With HSE06, we obtain for In on Si's site in 4H-SiC (P63mc) (in its lowest form at each charge) (remark: not checked against measurements) a lowest principal elastic dipole moment at charge -1 and E_F = E_v (positive sign: defect expands the lattice) of 14.1 eV, an elastic dipole P_mid (intermediate eigenvalue, positive for outward expansion of the crystal), charge -1, E_F = VBM of 14.1 eV and a largest principal value of the elastic dipole tensor in charge state -1 with the Fermi level at the VBM (positive for lattice expansion) of 18.0 eV.
Calculations on gold at an interstitial site in baddeleyite-type hafnium(IV) oxide (in the lowest form on its migration path) with PBEsol (remark: a rival form or path lies close; not checked against measurements) yield a lowest principal elastic dipole moment at charge +3 and E_F = E_v (positive sign: defect expands the lattice) of 9.7 eV, an elastic dipole P_mid (intermediate eigenvalue, positive for outward expansion of the crystal), charge +3, E_F = VBM of 17.2 eV and a largest principal value of the elastic dipole tensor in charge state +3 with the Fermi level at the VBM (positive for lattice expansion) of 22.9 eV.